According to r2SCAN, AlGaN2 (P3m1) (-1.2% uniaxial strain along [11-20]) has an electron effective mass of 0.26 mₑ.

According to rVV10, C2N2O (Cmce) has an electron effective mass of 0.97 mₑ.

According to AM05, wurtzite AlAs has an electron effective mass of 0.30 mₑ. In experiments on AlAs (F-43m), the electron mass is 0.71 m_e (density-of-states, X minimum).

At the r2SCAN+D3(BJ) level, ZrP2O6H2 (P-3m1) (biaxially strained by -0.8% in the (0001) plane) shows an electron effective mass of 1.13 mₑ.

At the HSE06+D3 level, AuC6F5 (Cmcm) shows an electron effective mass of 0.94 mₑ.

At the PBEsol level, CdNiC2O6 (R-3) (remark: doubtful) shows an electron effective mass of 7.20 mₑ.

According to LDA, BiTeF (P3m1) (remark: doubtful) has an electron effective mass of 0.21 mₑ.

At the rev-vdW-DF2 level, Ga4Te2SeS (R3m) (remark: doubtful: the gap is so narrow that the bands may be inverted) shows an electron effective mass of 0.08 mₑ.

At the GLLB-SC level, Li2BeSnSe4 (I-4) (at 1 GPa) (remark: doubtful) shows an electron effective mass of 0.37 mₑ.

According to LDA, Hf2ZrS5Se (P3m1) (remark: doubtful: the gap is so narrow that the bands may be inverted) has an electron effective mass of 0.51 mₑ.

At the GLLB-SC level, Be2Cd2Se3Te (C2) shows an electron effective mass of 0.18 mₑ.

According to SCAN, HgInTeI (P3m1) (+1.6% (0001) biaxial strain, out-of-plane dimension fixed) has an electron effective mass of 0.14 mₑ.